Relaxed structures from a DFT study of the reaction O-H* + Mn(MeCp)(CO)3 → O-Mn(CO)3* + MeCpH (first ligand exchange) on α-cristobalite SiO2(101) with 4.9 single silanols per nm²

They can include metastable forms and reference structures, such as a clean host or a free molecule. Learned potentials proposed many of the starting structures, and made any amorphous part.

A slab (C3H15MnO67Si32), relaxed in r2SCAN+rVV10 with the first 40 atoms held:
118
Lattice="12.8567 0 0 -2.0524 12.6918 0 0 0 27.5" pbc="T T F"
H 7.08 2.814 6
H 3.353 5.987 6
H -0.375 9.16 6
H 8.755 12.333 6
H 1.73 0.184 6.474
H 10.859 3.357 6.474
H 7.132 6.53 6.474
H 3.405 9.703 6.474
O 5.86 1.102 7.332
O 2.133 4.275 7.332
O 11.262 7.448 7.332
O 7.535 10.621 7.332
Si 6.589 2.542 7.355
Si 2.862 5.715 7.355
Si -0.866 8.888 7.355
Si 8.264 12.061 7.355
Si 2.254 0.294 7.843
O 9.266 0.518 7.774
Si 11.383 3.467 7.843
O 5.539 3.691 7.774
Si 7.656 6.64 7.843
O 1.812 6.864 7.774
Si 3.929 9.813 7.843
O 10.942 10.037 7.774
O 0 2.816 7.898
O 9.129 5.989 7.898
O 5.402 9.162 7.898
O 1.675 12.335 7.898
Si 5.232 0.017 8.345
O 2.383 1.84 8.29
Si 1.505 3.19 8.345
O 11.512 5.013 8.29
Si 10.634 6.363 8.345
O 7.785 8.186 8.29
Si 6.907 9.536 8.345
O 4.058 11.358 8.29
O 7.806 2.577 8.414
O 4.078 5.75 8.414
O 0.351 8.923 8.414
O 9.48 12.096 8.414
Si 1.649 8.062 8.849
Si 9.102 1.717 8.856
O 10.407 2.67 8.866
Si 5.38 4.896 8.85
O 6.682 5.851 8.863
O 2.951 9.019 8.864
Si 10.783 11.238 8.859
O -0.777 12.2 8.862
O 5.208 0.677 9.82
O 1.521 3.817 9.83
O 10.651 7.002 9.825
O 6.947 10.197 9.813
O 1.452 7.435 10.323
O 8.884 1.147 10.356
O 5.208 4.351 10.361
O 10.63 10.671 10.366
O 5.464 8.532 11.186
Si 6.263 9.938 11.241
Si 4.548 0.455 11.277
O 0.043 2.173 11.261
Si 0.84 3.584 11.269
O 9.231 5.326 11.259
Si 9.992 6.758 11.272
O 1.704 11.741 11.271
O -0.174 4.8 11.587
O 8.962 7.957 11.605
O 5.227 11.136 11.565
O 3.562 1.676 11.661
Si 1.933 7.683 11.849
Si 9.368 1.332 11.892
Si 5.686 4.594 11.89
Si 11.096 10.87 11.912
O 10.841 0.718 12.097
O 3.413 7.079 12.098
O 2.058 9.254 12.145
O 7.14 3.96 12.162
O -0.293 10.282 12.205
O 9.482 2.891 12.292
O 5.817 6.16 12.27
Si 4.942 7.513 12.34
O -1.684 12.44 12.298
O 5.763 0.489 12.354
Si 12.378 1.116 12.379
O 1.991 3.615 12.404
Si 8.696 4.298 12.402
O 11.156 6.798 12.394
O 7.413 9.954 12.376
Si 1.279 10.648 12.413
Si -0.384 5.922 12.74
Si 8.738 9.093 12.742
Si 4.983 12.261 12.694
O 8.331 0.521 12.849
Si 3.356 2.833 12.777
O 4.605 3.855 12.836
O 0.896 6.907 12.822
O 10.015 10.079 12.827
O 12.548 1.815 13.844
O 5.128 8.271 13.78
O 1.727 11.213 13.827
O 8.937 4.978 13.861
H 4.757 10.514 14.093
O 4.567 11.466 14.087
H 9.844 4.943 14.195
O -0.73 5.196 14.156
H 6.015 8.216 14.162
O 8.368 8.391 14.163
O 3.148 2.176 14.251
H -0.342 4.328 14.316
H 0.452 1.545 14.368
H 8.764 7.536 14.36
H 3.722 2.507 14.947
Mn 2.674 11.896 15.239
C 5.415 0.752 15.716
O 5.784 1.813 15.983
C 1.221 12.287 16.156
C 3.434 11.186 16.671
O 0.276 12.57 16.742
O 3.903 10.689 17.596

A slab (C3H15MnO67Si32), relaxed in r2SCAN+rVV10 with the first 40 atoms held:
118
Lattice="12.8567 0 0 -2.0524 12.6918 0 0 0 27.5" pbc="T T F"
H 7.08 2.814 6
H 3.353 5.987 6
H -0.375 9.16 6
H 8.755 12.333 6
H 1.73 0.184 6.474
H 10.859 3.357 6.474
H 7.132 6.53 6.474
H 3.405 9.703 6.474
O 5.86 1.102 7.332
O 2.133 4.275 7.332
O 11.262 7.448 7.332
O 7.535 10.621 7.332
Si 6.589 2.542 7.355
Si 2.862 5.715 7.355
Si -0.866 8.888 7.355
Si 8.264 12.061 7.355
Si 2.254 0.295 7.843
O 9.267 0.518 7.773
Si 11.383 3.467 7.843
O 5.539 3.691 7.773
Si 7.656 6.64 7.843
O 1.812 6.864 7.773
Si 3.929 9.813 7.843
O 10.941 10.037 7.773
O 0 2.816 7.898
O 9.129 5.989 7.898
O 5.402 9.162 7.898
O 1.675 12.335 7.898
Si 5.232 0.017 8.345
O 2.383 1.84 8.29
Si 1.505 3.19 8.345
O 11.512 5.013 8.29
Si 10.634 6.363 8.345
O 7.785 8.186 8.29
Si 6.907 9.536 8.345
O 4.058 11.358 8.29
O 7.806 2.577 8.414
O 4.078 5.75 8.414
O 0.351 8.923 8.414
O 9.481 12.096 8.414
Si 10.773 11.237 8.848
Si 9.106 1.718 8.858
O 10.408 2.676 8.862
Si 5.379 4.896 8.854
O 6.682 5.849 8.863
Si 1.653 8.067 8.854
O 2.952 9.023 8.863
O -0.774 12.185 8.866
O 5.238 0.615 9.849
O 1.518 3.827 9.827
O 10.649 7.013 9.82
O 6.972 10.172 9.81
O 10.51 10.66 10.334
O 8.925 1.163 10.362
O 5.19 4.364 10.37
O 1.487 7.506 10.364
O 9.18 5.352 11.225
O 5.384 8.619 11.228
Si 6.226 10.011 11.219
Si 4.592 0.424 11.316
O 0.074 2.158 11.252
Si 0.842 3.585 11.268
Si 9.959 6.771 11.252
O 1.652 11.757 11.334
O 5.268 11.284 11.406
O 3.647 1.699 11.627
O -0.183 4.791 11.596
O 8.932 7.974 11.579
Si 9.366 1.374 11.91
Si 5.643 4.621 11.906
Si 1.893 7.74 11.915
Si 10.987 10.851 11.865
O -0.41 10.191 12.042
O 10.846 0.784 12.171
O 7.104 4.01 12.188
O 9.461 2.944 12.282
O 5.754 6.201 12.255
O 3.375 7.189 12.251
O 1.969 9.309 12.296
O -1.714 12.409 12.256
Si 12.402 1.12 12.39
O 1.998 3.619 12.399
Si 8.665 4.34 12.391
O 11.115 6.788 12.384
Si 4.926 7.578 12.38
O 7.371 9.985 12.36
Si 1.094 10.663 12.381
O 5.728 0.363 12.464
Si -0.424 5.919 12.737
Si 8.668 9.097 12.719
Si 5.044 12.21 12.733
O 8.315 0.589 12.847
Si 3.352 2.813 12.765
O 0.842 6.919 12.825
O 9.95 10.076 12.84
O 4.576 3.867 12.859
O 8.922 5.053 13.836
O 5.246 8.294 13.839
O -0.191 1.785 13.854
O 1.205 11.361 13.852
O 4.949 11.224 13.977
H 6.197 8.31 14.063
O 8.251 8.357 14.116
H 0.724 1.763 14.168
O 3.011 2.104 14.19
H 9.829 5.007 14.169
O -0.787 5.206 14.155
H 8.61 7.478 14.283
H -0.365 4.366 14.363
H 3.537 1.344 14.456
H 0.818 10.887 14.592
Mn 4.29 9.994 15.151
C 2.861 8.976 15.303
O 1.877 8.381 15.398
C 3.506 11.173 16.185
C 4.94 9.13 16.556
O 2.955 11.943 16.836
O 5.392 8.596 17.467
